Relaxed structures from a DFT study of MeCp adsorbed on Ir(100)

They can include metastable forms and reference structures, such as a clean host or a free molecule. Learned potentials proposed many of the starting structures, and made any amorphous part.

A slab (C6H7Ir80), relaxed in rev-vdW-DF2 with the first 48 atoms held:
93
Lattice="10.9144 0 0 0 10.9144 0 0 0 25" pbc="T T F"
Ir 0 0 6
Ir 2.729 0 6
Ir 5.457 0 6
Ir 8.186 0 6
Ir 0 2.729 6
Ir 2.729 2.729 6
Ir 5.457 2.729 6
Ir 8.186 2.729 6
Ir 0 5.457 6
Ir 2.729 5.457 6
Ir 5.457 5.457 6
Ir 8.186 5.457 6
Ir 0 8.186 6
Ir 2.729 8.186 6
Ir 5.457 8.186 6
Ir 8.186 8.186 6
Ir 1.364 1.364 7.929
Ir 4.093 1.364 7.929
Ir 6.822 1.364 7.929
Ir 9.55 1.364 7.929
Ir 1.364 4.093 7.929
Ir 4.093 4.093 7.929
Ir 6.822 4.093 7.929
Ir 9.55 4.093 7.929
Ir 1.364 6.822 7.929
Ir 4.093 6.822 7.929
Ir 6.822 6.822 7.929
Ir 9.55 6.822 7.929
Ir 1.364 9.55 7.929
Ir 4.093 9.55 7.929
Ir 6.822 9.55 7.929
Ir 9.55 9.55 7.929
Ir 0 0 9.859
Ir 2.729 0 9.859
Ir 5.457 0 9.859
Ir 8.186 0 9.859
Ir 0 2.729 9.859
Ir 2.729 2.729 9.859
Ir 5.457 2.729 9.859
Ir 8.186 2.729 9.859
Ir 0 5.457 9.859
Ir 2.729 5.457 9.859
Ir 5.457 5.457 9.859
Ir 8.186 5.457 9.859
Ir 0 8.186 9.859
Ir 2.729 8.186 9.859
Ir 5.457 8.186 9.859
Ir 8.186 8.186 9.859
Ir 1.367 1.365 11.826
Ir 4.098 1.371 11.818
Ir 6.816 1.36 11.836
Ir 9.548 1.362 11.809
Ir 1.364 4.095 11.825
Ir 4.09 4.09 11.839
Ir 6.806 4.078 11.837
Ir 9.546 4.096 11.812
Ir 1.358 6.825 11.81
Ir 4.091 6.822 11.809
Ir 6.826 6.818 11.812
Ir 9.548 6.82 11.815
Ir 1.364 9.55 11.825
Ir 6.825 9.548 11.822
Ir 9.552 9.543 11.81
Ir 4.094 9.551 11.825
Ir 8.212 2.727 13.637
Ir 10.896 2.729 13.634
Ir 2.72 5.481 13.639
Ir 5.457 5.486 13.637
Ir 8.186 5.457 13.641
Ir 10.913 5.458 13.638
Ir 2.726 8.172 13.64
Ir 5.458 8.171 13.635
Ir 8.186 8.184 13.639
Ir 10.913 8.184 13.638
Ir 8.207 10.906 13.64
Ir 10.9 10.911 13.639
Ir 2.737 0.01 13.679
Ir 2.706 2.721 13.687
Ir 5.489 2.756 13.749
Ir 5.45 10.899 13.679
C 4.823 0.435 15.682
C 3.331 0.626 15.652
C 3.058 2.11 15.723
C 5.426 1.782 15.782
C 4.385 2.767 15.775
H 6.414 1.945 16.212
H 4.501 3.778 16.168
H 5.229 10.54 16.299
H 2.734 10.905 16.321
H 1.012 2.105 16.427
H 1.832 3.678 16.598
C 1.972 2.59 16.662
H 2.242 2.331 17.703

A slab (C6H7Ir80), relaxed in rev-vdW-DF2 with the first 48 atoms held:
93
Lattice="10.9144 0 0 0 10.9144 0 0 0 25" pbc="T T F"
Ir 0 0 6
Ir 2.729 0 6
Ir 5.457 0 6
Ir 8.186 0 6
Ir 0 2.729 6
Ir 2.729 2.729 6
Ir 5.457 2.729 6
Ir 8.186 2.729 6
Ir 0 5.457 6
Ir 2.729 5.457 6
Ir 5.457 5.457 6
Ir 8.186 5.457 6
Ir 0 8.186 6
Ir 2.729 8.186 6
Ir 5.457 8.186 6
Ir 8.186 8.186 6
Ir 1.364 1.364 7.929
Ir 4.093 1.364 7.929
Ir 6.822 1.364 7.929
Ir 9.55 1.364 7.929
Ir 1.364 4.093 7.929
Ir 4.093 4.093 7.929
Ir 6.822 4.093 7.929
Ir 9.55 4.093 7.929
Ir 1.364 6.822 7.929
Ir 4.093 6.822 7.929
Ir 6.822 6.822 7.929
Ir 9.55 6.822 7.929
Ir 1.364 9.55 7.929
Ir 4.093 9.55 7.929
Ir 6.822 9.55 7.929
Ir 9.55 9.55 7.929
Ir 0 0 9.859
Ir 2.729 0 9.859
Ir 5.457 0 9.859
Ir 8.186 0 9.859
Ir 0 2.729 9.859
Ir 2.729 2.729 9.859
Ir 5.457 2.729 9.859
Ir 8.186 2.729 9.859
Ir 0 5.457 9.859
Ir 2.729 5.457 9.859
Ir 5.457 5.457 9.859
Ir 8.186 5.457 9.859
Ir 0 8.186 9.859
Ir 2.729 8.186 9.859
Ir 5.457 8.186 9.859
Ir 8.186 8.186 9.859
Ir 1.364 1.365 11.825
Ir 4.094 1.363 11.825
Ir 6.825 1.367 11.822
Ir 9.553 1.371 11.81
Ir 1.358 4.09 11.81
Ir 4.091 4.093 11.809
Ir 6.826 4.096 11.813
Ir 9.548 4.095 11.815
Ir 1.364 6.82 11.824
Ir 4.09 6.824 11.838
Ir 6.806 6.837 11.837
Ir 9.546 6.818 11.812
Ir 1.367 9.549 11.826
Ir 4.099 9.543 11.818
Ir 6.816 9.555 11.837
Ir 9.548 9.553 11.809
Ir 8.208 0.008 13.64
Ir 10.9 0.004 13.639
Ir 2.726 2.743 13.64
Ir 5.458 2.744 13.635
Ir 8.186 2.73 13.639
Ir 10.913 2.73 13.638
Ir 2.72 5.433 13.639
Ir 5.457 5.428 13.637
Ir 8.186 5.458 13.641
Ir 10.913 5.457 13.638
Ir 8.213 8.187 13.637
Ir 10.896 8.186 13.634
Ir 5.45 0.017 13.679
Ir 2.708 8.193 13.684
Ir 5.488 8.157 13.75
Ir 2.737 10.904 13.68
C 3.076 8.794 15.72
C 3.33 10.283 15.652
C 4.82 10.493 15.684
C 4.412 8.154 15.774
C 5.439 9.155 15.785
H 4.54 7.148 16.175
H 6.434 9.003 16.204
H 5.216 0.395 16.297
H 2.725 10.909 16.323
H 1.035 8.776 16.439
H 1.872 7.213 16.601
C 2.002 8.302 16.666
H 2.277 8.562 17.706

A slab (C6H7Ir80), relaxed in rev-vdW-DF2 with the first 48 atoms held:
93
Lattice="10.9144 0 0 0 10.9144 0 0 0 25" pbc="T T F"
Ir 0 0 6
Ir 2.729 0 6
Ir 5.457 0 6
Ir 8.186 0 6
Ir 0 2.729 6
Ir 2.729 2.729 6
Ir 5.457 2.729 6
Ir 8.186 2.729 6
Ir 0 5.457 6
Ir 2.729 5.457 6
Ir 5.457 5.457 6
Ir 8.186 5.457 6
Ir 0 8.186 6
Ir 2.729 8.186 6
Ir 5.457 8.186 6
Ir 8.186 8.186 6
Ir 1.364 1.364 7.929
Ir 4.093 1.364 7.929
Ir 6.822 1.364 7.929
Ir 9.55 1.364 7.929
Ir 1.364 4.093 7.929
Ir 4.093 4.093 7.929
Ir 6.822 4.093 7.929
Ir 9.55 4.093 7.929
Ir 1.364 6.822 7.929
Ir 4.093 6.822 7.929
Ir 6.822 6.822 7.929
Ir 9.55 6.822 7.929
Ir 1.364 9.55 7.929
Ir 4.093 9.55 7.929
Ir 6.822 9.55 7.929
Ir 9.55 9.55 7.929
Ir 0 0 9.859
Ir 2.729 0 9.859
Ir 5.457 0 9.859
Ir 8.186 0 9.859
Ir 0 2.729 9.859
Ir 2.729 2.729 9.859
Ir 5.457 2.729 9.859
Ir 8.186 2.729 9.859
Ir 0 5.457 9.859
Ir 2.729 5.457 9.859
Ir 5.457 5.457 9.859
Ir 8.186 5.457 9.859
Ir 0 8.186 9.859
Ir 2.729 8.186 9.859
Ir 5.457 8.186 9.859
Ir 8.186 8.186 9.859
Ir 1.359 1.368 11.837
Ir 4.09 1.366 11.809
Ir 6.822 1.363 11.825
Ir 9.556 1.358 11.818
Ir 1.369 4.096 11.822
Ir 4.095 4.1 11.81
Ir 6.822 4.092 11.826
Ir 9.551 4.092 11.825
Ir 1.368 6.826 11.813
Ir 4.09 6.824 11.815
Ir 6.815 6.819 11.81
Ir 9.549 6.824 11.809
Ir 4.088 9.546 11.813
Ir 6.818 9.546 11.822
Ir 1.347 9.567 11.838
Ir 9.545 9.555 11.839
Ir 2.755 0.002 13.638
Ir 5.44 0 13.634
Ir 2.751 2.737 13.64
Ir 5.442 2.731 13.639
Ir 0.001 5.473 13.634
Ir 2.73 5.459 13.639
Ir 5.457 5.458 13.638
Ir 8.184 5.471 13.639
Ir 2.728 8.186 13.641
Ir 5.455 8.185 13.639
Ir 8.176 8.162 13.64
Ir 10.913 8.158 13.639
Ir 8.162 0.006 13.679
Ir 8.199 2.717 13.679
Ir 10.908 2.747 13.676
Ir 0.03 10.888 13.753
C 8.54 0.651 15.685
C 8.778 2.144 15.686
C 10.281 2.321 15.678
C 10.889 0.977 15.788
C 9.852 10.903 15.791
H 0.966 0.819 16.21
H 9.967 9.893 16.183
H 7.703 0.271 16.284
H 10.692 3.131 16.294
H 6.915 2.807 16.591
H 8.204 4.034 16.59
C 7.999 2.96 16.701
H 8.294 2.654 17.723

A slab (C6H7Ir80), relaxed in rev-vdW-DF2 with the first 48 atoms held:
93
Lattice="10.9144 0 0 0 10.9144 0 0 0 25" pbc="T T F"
Ir 0 0 6
Ir 2.729 0 6
Ir 5.457 0 6
Ir 8.186 0 6
Ir 0 2.729 6
Ir 2.729 2.729 6
Ir 5.457 2.729 6
Ir 8.186 2.729 6
Ir 0 5.457 6
Ir 2.729 5.457 6
Ir 5.457 5.457 6
Ir 8.186 5.457 6
Ir 0 8.186 6
Ir 2.729 8.186 6
Ir 5.457 8.186 6
Ir 8.186 8.186 6
Ir 1.364 1.364 7.929
Ir 4.093 1.364 7.929
Ir 6.822 1.364 7.929
Ir 9.55 1.364 7.929
Ir 1.364 4.093 7.929
Ir 4.093 4.093 7.929
Ir 6.822 4.093 7.929
Ir 9.55 4.093 7.929
Ir 1.364 6.822 7.929
Ir 4.093 6.822 7.929
Ir 6.822 6.822 7.929
Ir 9.55 6.822 7.929
Ir 1.364 9.55 7.929
Ir 4.093 9.55 7.929
Ir 6.822 9.55 7.929
Ir 9.55 9.55 7.929
Ir 0 0 9.859
Ir 2.729 0 9.859
Ir 5.457 0 9.859
Ir 8.186 0 9.859
Ir 0 2.729 9.859
Ir 2.729 2.729 9.859
Ir 5.457 2.729 9.859
Ir 8.186 2.729 9.859
Ir 0 5.457 9.859
Ir 2.729 5.457 9.859
Ir 5.457 5.457 9.859
Ir 8.186 5.457 9.859
Ir 0 8.186 9.859
Ir 2.729 8.186 9.859
Ir 5.457 8.186 9.859
Ir 8.186 8.186 9.859
Ir 1.365 1.366 11.809
Ir 4.094 1.363 11.825
Ir 6.829 1.359 11.818
Ir 9.547 1.367 11.839
Ir 1.367 4.1 11.81
Ir 4.092 4.093 11.825
Ir 6.822 4.091 11.826
Ir 9.552 4.093 11.825
Ir 1.363 6.824 11.815
Ir 4.086 6.819 11.81
Ir 6.819 6.824 11.809
Ir 9.554 6.826 11.812
Ir 1.361 9.546 11.812
Ir 4.091 9.547 11.822
Ir 6.817 9.556 11.837
Ir 9.535 9.565 11.837
Ir 0.029 0 13.637
Ir 2.713 0 13.635
Ir 0.024 2.738 13.639
Ir 2.715 2.731 13.64
Ir 0.001 5.459 13.638
Ir 2.727 5.459 13.638
Ir 5.453 5.472 13.639
Ir 8.186 5.476 13.634
Ir 0 8.185 13.641
Ir 2.727 8.185 13.639
Ir 5.449 8.164 13.64
Ir 8.185 8.16 13.637
Ir 5.441 0.007 13.679
Ir 5.467 2.72 13.679
Ir 8.178 2.751 13.686
Ir 8.214 10.883 13.749
C 5.888 0.635 15.682
C 6.083 2.126 15.652
C 7.569 2.395 15.723
C 7.233 0.028 15.782
C 8.222 1.066 15.775
H 9.232 0.946 16.17
H 7.393 9.952 16.209
H 5.077 0.231 16.299
H 5.45 2.725 16.322
H 7.568 4.439 16.431
H 9.14 3.617 16.597
C 8.052 3.478 16.663
H 7.795 3.205 17.703
